According to r²SCAN on HSE06 geometries, Sc_Ge in tetragonal GeO2 (charge 0, spin 1/2, about Cs symmetry, nucleus: Ge with 6 O at 1.88 to 1.91 Å, 4.32 Å from the atom with the most spin, mean of 2 alike) has a quadrupole coupling eQVzz/h of ⁷³Ge of 15.6 MHz and a net spin on the atom (in its Voronoi cell) of -0.001 electrons. At the hybrid DFT (HSE06) level, polar orthorhombic (Pca21) HfO2 with C on 1.56% of the anion sites and compensating vacancies on 1.56% of the O sites (stress-free, Hf32CO62 cell) (remark: not checked against measurements) shows a lattice constant a of 5.225 Å, a lattice constant b of 5.053 Å and a lattice constant c of 5.080 Å. According to DD-r²SCAN, the v_In-N_O associate in bixbyite In2O3 (Ia-3) (on the In site with 6 O neighbours at a mean 2.19 Å, net spin 1 μB at charge +1 and 2 μB at charge 0, in a metastable form at charge +1) (remark: one charge is never the lowest (negative U); such values missed their lab check) has a relaxation energy (charge +1, from the geometry of charge 0) of 1.48 eV, a Huang Rhys factor (charge +1, from the geometry of charge 0) of 55, an effective phonon energy (charge +1, along the +1/0 configuration coordinate) of 24 meV and an effective phonon energy (charge 0, along the +1/0 configuration coordinate) of 27 meV. At the r²SCAN with a full core hole level, an O atom (neighbours Zn at 1.95 Å (which has 3 O), Zn at 1.95 Å (4 O), In at 2.08 Å (5 O); 3.38 Å from the defect) at an O vacancy (charge 0; the missing O was bonded to 1 In, 1 Ga and 2 Zn; nearest metals In at 1.9 Å, Zn at 2.0 Å, Zn at 2.2 Å, Ga at 2.3 Å and Zn at 3.6 Å) in low-density a-InGaZnO4 model with ρ = 5.53 g·cm⁻³ (1 eV broadening, energy scale calibrated to ZnO's measured peak) (remark: not checked against measurements; a learned potential made the glass) shows a peak cross-section of the O K-edge absorption (1st of 3 peaks) of 0.83 Mb, a peak cross-section of the O K-edge absorption (2nd of 3 peaks) of 0.87 Mb and a peak cross-section of the O K-edge absorption (3rd of 3 peaks) of 0.39 Mb. According to ωB97X-D3(BJ), the product complex of the gas-phase protolysis InCp + PH3 → In(PH2) + CpH (singlet) has a In-C distance (bond that the reaction breaks) of 3.12 Å, a In-C Mayer bond order (bond that the reaction breaks) of 0.26, a H-P distance (bond that the reaction breaks) of 5.36 Å, a H-P Mayer bond order (bond that the reaction breaks) of 0.00, a In-P distance (bond that the reaction forms) of 2.60 Å and a In-P Mayer bond order (bond that the reaction forms) of 0.88. According to PBEsol ΔSCF on r²SCAN+rVV10 geometries, a surface Co atom (bonded to 9 Co, and to 2 C and Mo of the adsorbate; 0.3 Å above the adsorbate-free surface's top heavy atom) beside intact adsorbed Mo(C6H6)2 on adsorbate-free Co (0001) facet (coverage 1.19 per nm²) (remark: its lab check passed, but had no case like this; partly dissociated, with a bond stretched by over 18%; its calibration, in a metal, may not carry over; about the mean of a spin-split line) has a core-level Co 2p3/2 binding energy (from the Fermi level, calibrated to one measured line) of 778.22 eV. At the r²SCAN with semicore states level, an O atom (bonded to 3 Ga and 1 Zn at 1.83 to 2.21 Å) in amorphous Ga-Zn oxide (Ga:Zn = 1:1) (defect-free, quenched sample 3) (remark: such values missed their lab check; a learned potential made the glass; the sign means little, as η is near 1) shows a quadrupole coupling C_Q of ¹⁷O of -3.02 MHz. According to DFT (r2SCAN), a regular Si-Si bond with added H near the interface of SiO2 on Si0.75Ge0.25(001) strained to Si (1.5 Å into the Si0.75Ge0.25 from interface 1) (remark: one site in one model; the passivant doesn't stay bonded at the defect; the defect moves or rebonds away from this site; not checked against measurements) has a binding energy (positive if bound) relative to a free H atom (charge 0 before and after) of 2.13 eV, a binding energy (positive if bound) relative to a free H atom (Fermi level at the VBM of Si0.75Ge0.25) of 2.13 eV, a binding energy (positive if bound) relative to a free H atom (Fermi level at mid-gap of Si0.75Ge0.25) of 2.13 eV and a binding energy (positive if bound) relative to a free H atom (Fermi level at the CBM of Si0.75Ge0.25) of 2.20 eV. According to DFT (LDA), an antiparallel bilayer of H-WTe2 on GaS in AbbA CbC stacking (sites lettered from the bottom, anions in capitals, strained to a common lattice) (remark: not checked against measurements) has a valence band maximum relative to the vacuum above of -5.000 eV and a conduction band minimum relative to the vacuum above of -3.982 eV. At the rev-vdW-DF2 level, CH3 adsorbed on Ir(211) precovered with 8.2 CH3 per nm² (1.09 nm² cell) shows a net Bader charge on the adsorbate of -0.14 e, a work function change on adsorption of -0.02 eV and a highest harmonic wavenumber of the adsorbate of 3070 cm-1. At the PBEsol (partly with r²SCAN force constants) + T-matrix and Boltzmann transport level, Pb_Mg in rock salt MgO (charge +2, no free-carrier scattering, 1e20 defects/cm³, 300 K, relaxation-time approximation) (remark: the same calculation in r2SCAN missed its lab check on dopants that give free carriers; the defect's scattering is probably a little low) shows a phonon frequency (below which 50% of the heat is carried) of 6.9 THz and a phonon mean free path (below which 50% of the heat is carried) of 18 nm. At the r²SCAN-D4/SMD//B3LYP-D4 level, Si–H oxidation in SiH(SiH3)2–H (Si cluster model) by HOCl(aq) (3 further explicit waters, etchant at 1 mol/L, one-step oxidation) (remark: this method missed its lab check) shows a Gibbs energy of the transition state relative to the separated reactants (Si-O forms, H-O forms, Si-H breaks, O-Cl breaks and H transfer, 25 °C) of 81.0 kJ/mol. According to PBEsol on r²SCAN+rVV10 geometries, a tetragonal P4mm KNbO3(001) ferroelectric capacitor with Au(001) electrodes under short-circuit boundary conditions (16 cation planes thick, ending in NbO2 below and KO above, fcc Au strained to fit the film, abrupt single-domain model, polarized toward the top interface, reached by spontaneous reversal from the opposite polarity) (remark: the same calculation in HSE06 missed its lab check; sensitive to the k-mesh; a band edge is near the Fermi level in r2SCAN+rVV10, so carriers may spill into the film) has an electron barrier (interface that the polarization points away from) of 0.08 eV, an electron barrier (interface that the polarization points toward) of 1.23 eV, a hole barrier (interface that the polarization points away from) of 1.48 eV and a hole barrier (interface that the polarization points toward) of 0.32 eV. At the DD-RSH-CAM level, H on As's site in InAl3As4 (P-43m) (an ordered alloy) shows a transition level above valence band (+2/0) of 0.75 eV and a transition level below conduction band (+2/0) of 1.51 eV. At the rev-vdW-DF2//r²SCAN+rVV10 level, COS on clean monoclinic ZrO2(-111) (coverage 0.75 per nm², intact) (remark: not checked against measurements) shows an adsorption energy (negative if bound) of -1.12 eV. According to RPBE-D3(0) on r²SCAN+rVV10 geometries, one Xe atom on free-standing monolayer h-BN with a 13-atom hole (the three rings about one B) whose 9 rim atoms each carry one H (remark: r2SCAN+rVV10 missed its lab check on the few such cases measured) has an adsorption energy (in its physisorption well, negative if bound) of -0.202 eV. At the DFT (LDA) level, a perovskite BaTiO3/BaSnO3 (110) superlattice (2 and 2 cation planes in turn, stress-free, space group Pma2, pseudocubic axes a ≤ b) (remark: the same calculation in PBEsol on the r2SCAN+rVV10 structure missed its lab check) shows an optical permittivity along a of 5.33, an optical permittivity along b of 5.33 and an optical permittivity along c of 5.08. According to DFT (LDA), rutile TiO2 with 2 La for Ti and 1 O vacancy in 16 formula units (lowest arrangement found, stress-free, space group P1, the ideal rutile cell's axes a ≤ b, single domain at 0 K and fixed strain) (remark: the same calculation in r2SCAN+rVV10 missed its lab check; the rutile cell is partly reconstructed; the rutile cell can't hold a distortion that may lower it; the cell is polar, so this may be a frozen ferroelectric's response; undoped rutile TiO2 comes out much too soft) has a lowest principal static permittivity of 41.4 and a highest principal static permittivity of 113. At the rev-vdW-DF2 level, WF6(ads) → WF5(ads) + F(ads) on WSi2(112) (tetragonal, Si termination, Cl precoverage 6.4 nm⁻²) (1.24 nm² cell) (remark: this method missed its lab check on clean surfaces' barriers; the surface itself rearranges; the layer has a lower arrangement that the search missed; may include a further rebuilding of the surface) shows an activation barrier from the adsorbed reactant of 0.59 eV. At the DFT (r2SCAN) level, an extra Ni atom in amorphous Ta3N5 (charge 0, mean over cells' lowest sites) (remark: not checked against measurements; a learned potential made the glass; charge or spin leaves the guest in some cells; an electronic state is unsure) shows a solution energy (against bulk Ni) of 0.01 eV and a solution energy (against a free Ni atom) of -4.58 eV. At the DD-PBE0 on HSE06 geometries level, the H_i-Ga_Al associate in wurtzite AlN (charge 0, spin 1/2, about Cs symmetry, nucleus: Al with 4 N at 1.88 to 1.90 Å, 3.97 Å from the atom with the most spin) (remark: this charge is never the stable one) shows a quadrupole coupling eQVzz/h of ²⁷Al of 1.81 MHz and a net spin on the atom (in its Voronoi cell) of 0.011 electrons. At the LAK on r²SCAN geometries level, an In atom (bonded to 5 O; to 6 O without the defect; 2.38 Å from the defect) at an O vacancy (charge 0; the missing O was bonded to 2 In, 1 Ga and 1 Zn; nearest metals Zn at 1.7 Å, Ga at 1.7 Å, In at 2.4 Å, In at 2.4 Å and Ga at 3.3 Å) in amorphous In-Ga-Zn oxide (In:Ga:Zn = 4:1:1) (remark: such values missed their lab check, which had only other elements; a learned potential made the glass; the sign means little, as η is near 1) shows a quadrupole coupling C_Q of ¹¹⁵In of -142 MHz. At the r²SCAN+rVV10 level, the etch reaction LaCl3(s) + 3 Hdmae(g) → La(dmae)3(g) + 3 HCl(g) (dmae = 2-dimethylaminoethoxide) of LaCl3 in its bulk form (P63/m) shows an overall reaction energy per atom removed of 3.91 eV. According to DFT (r2SCAN), an O atom (bonded to 1 In and 2 Ga; to 2 In and 2 Ga without the defect; 3.63 Å from the defect) at interstitial H (charge -1; as a hydroxyl; nearest metals Zn at 2.5 Å, In at 2.7 Å, In at 2.8 Å, In at 3.0 Å and Zn at 3.1 Å) in amorphous mixed oxide of indium, gallium and zinc in the atomic proportions 2:1:2 (remark: not checked against measurements; a learned potential made the glass; metals trap two of the electrons, and in HSE06 such forms are almost never as stable as charge +1; includes a lasting rearrangement of the glass; without the cell's charged background, about 0.2 eV higher per unit of positive charge; with the core hole its sign may differ) has an initial-state O 1s binding-energy shift (relative to its element's mean in the defect-free film) of -0.21 eV and an initial-state O 1s binding-energy shift (relative to the same atom without the defect) of -0.39 eV.